Task: estimate the RPBE//rev-vdW-DF2 result for the reaction Mo(N(CH3)2)2* → Mo(CH3NCH2)(N(CH3)2)* + H* on Mo(111) (remark: this method puts whole depositions too far uphill).
Answer: reaction energy for separately adsorbed reactants and products 0.01 eV